Calculated properties

Compound, Space group, System, Theory, Remark, Result
gaseous MgBr(NH2), -, name: amidobromomagnesium, binary-encounter-Bethe (BEB) theory on Hartree-Fock orbitals with an ωB97M-V threshold, not checked against measurements, total electron-impact ionization cross section at 70 eV 9.52 Å²; total electron-impact ionization cross section at 100 eV 8.92 Å²; total electron-impact ionization cross section at 200 eV 6.71 Å²; total electron-impact ionization cross section at 500 eV 3.78 Å²; total electron-impact ionization cross section at 1000 eV 2.25 Å²
"Sn-O bond breaking (Sn-oxo resist model cluster: Sn(CH3)(OH)2-OSn(OH)2CH3, reagent: H3PO4, solvent: water)", -, "3 further explicit waters, etchant at 1 mol/L, a path on which the metal first binds the new group", LC-ωPBE-D3(BJ)/SMD//B3LYP-D4, "this method missed its lab check; includes the metal's uptake of water; the metal may hold too few waters; forms with a further bridge, which can be much lower, were left out", "Gibbs energy of the reactant complex relative to the separated reactants (25 °C) -22.5 kJ/mol; Gibbs energy of the first intermediate relative to the separated reactants (with the bond whole and a new group other than water on the metal, 25 °C) -24.7 kJ/mol; Gibbs energy of the second transition state relative to the separated reactants (3 H transfers, 25 °C) -18.8 kJ/mol; Gibbs energy of the second intermediate relative to the separated reactants (with the bond whole and a new group other than water on the metal, 25 °C) -39.5 kJ/mol; Gibbs energy of the product complex relative to the separated reactants (25 °C) -34.0 kJ/mol"
aqueous etch step in which H2O cleaves the Ge-Ge bond of GeH2(GeH3)-GeH3 (cluster model of Ge) with assistance from H3PO4, -, "3 further explicit waters, etchant at 1 mol/L, direct path with no adduct", PBE0-D3(BJ)/SMD//B3LYP-D4, this method missed its lab check; the change with temperature is unreliable; ωB97M-V's barriers for Ge and SiGe are far above those from measured etch rates, "log10 of the Eyring rate per bond in s⁻¹ (80 °C, 1 mol/L of etchant) -15.2; log10 of the Eyring rate per bond in s⁻¹ (160 °C, 1 mol/L of etchant) -11.9"
monoclinic ZrO2, P21/c, "As on O's site, charge +1, on the O site with 3 Zr at 2.05 to 2.16 Å, atom: Zr with 6 O at 2.09 to 2.25 Å and 1 As at 2.54 Å, 2.4 Å from the defect", HSE06 ΔSCF on r2SCAN geometries, "such values missed their lab check, which had only other elements; less sure, as charge may have moved towards the hole", core-level Zr 3d binding-energy shift (relative to the perfect crystal) -0.67 eV
electron-impact fragmentation of WCl5(OH2) gas into the anion WCl5⁻ and the cation H2O⁺, -, -, r2SCAN-D4//ωB97X-D3(BJ), not checked against measurements, thermochemical threshold energy at 0 K 9.86 eV
ZnGaInO4, P2/m, "Al_{Zn}–Al_{Ga} pair, Ga and Zn ordered in rows, charge +1, atom: Al with 5 O at 1.79 to 2.22 Å, part of the defect", r2SCAN ΔSCF, "such values missed their lab check, which had only other elements", core-level Al 2p binding-energy shift (relative to Al on Ga's site at charge 0) 0.62 eV; initial-state part of the Al 2p shift (relative to Al on Ga's site at charge 0) 0.58 eV; final-state (screening) part of the Al 2p shift (relative to Al on Ga's site at charge 0) 0.04 eV
CHOH* dissociation to COH* + H* at the (211) surface of iridium, -, -, harmonic transition-state theory on RPBE//rev-vdW-DF2, -, "log10 of the forward rate constant in s⁻¹ (200 °C) 9.5; log10 of the forward rate constant in s⁻¹ (300 °C) 10.1; log10 of the forward rate constant in s⁻¹ (400 °C) 10.6; log10 of the backward rate constant in s⁻¹ (300 °C, per site at unit coverages) 4.3"
H-saturated Si(111) (one H bonded to each top Si atom) after 10.4 H per nm² has been adsorbed, -, "reaction H(g) → H(surface), 1.15 nm² cell", RPBE//r2SCAN+rVV10, "r2SCAN+rVV10 missed its lab check on metals; a rebuilt layer, which a real surface needn't reach", mean reaction energy (from zero up to this coverage) -2.19 eV